DFT results

MS-PBEl gives MoTlOCl4 (C2, monoclinic) (remark: doubtful: it includes the strain energy of another functional's geometry) a ΔEf of -1.09 eV per atom. r2SCAN predicts that In incorporated on the Ge sublattice (In_Ge) (site 1 of 4) in Ni6PtGe4 (P3m1, trigonal) (1 in 12) has a lattice parameter along the a axis of 3.916 Å, a c lattice constant of 11.03 Å, a ⟨dNN⟩ (dopant site, 7-fold coordination) of 2.700 Å and a volume change per atom of 1.566 %. r2SCAN predicts that a ScNi8P2(001) slab (C2/m, monoclinic) (13.4 Å film) has an average nearest-neighbor distance ⟨dNN⟩ of 2.204 Å, a film thickness (nucleus to nucleus) of 11.70 Å and a shortest interatomic distance of 2.118 Å. PBEsol predicts that Hf3ZrO (Pm-3m, cubic) has a D(E) averaged from about 0.4 eV below to about 0.4 eV above EF of 0.750 states/eV per atom. HSE06 predicts that CeFeGe3 (Fmm2, orthorhombic) (remark: doubtful: the average over energy may be far from the value at the Fermi level itself, and can even change the other way) has a D(E) averaged from about 0.4 eV below to about 0.4 eV above EF of 0.540 states/eV per atom. PET-MAD-S 1.6 (machine-learned potential) predicts that RhPt3 (Pm-3m, cubic) has a V/N of 15.0 Å³ per atom. r2SCAN+SOC predicts that a neutral C interstitial in Au3In (Pm-3m) (32-atom cell) has a D(E) averaged from about 0.4 eV below to about 0.4 eV above EF of 0.329 states/eV per atom. r2SCAN gives Mo incorporated on the Mn sublattice (Mo_Mn) in WMn4Al (F-43m, cubic) (1 in 16) (remark: doubtful: it includes the strain energy of another functional's geometry) a substitutional energy of 0.27 eV.